Calculated properties

α-cristobalite SiO2(101) with 4.9 single Si-OH groups per nm², reaction O-Sb(NMe2)2* + H2S → O-Sb(NMe2)(SH)* + HNMe2 (co-reactant's ligand exchange; following O-H* + Sb(NMe2)3 → O-Sb(NMe2)2* + HNMe2; the grafted Sb is bonded to one O of the surface), 1.63 nm² surface cell by r2SCAN+rVV10 -> net Bader charge of the reacting Sb atom at the saddle point 1.74 e, net Bader charge of the reacting N atom at the saddle point -1.18 e, net Bader charge of the reacting S atom at the saddle point -0.32 e, net Bader charge of the reacting H atom at the saddle point 0.28 e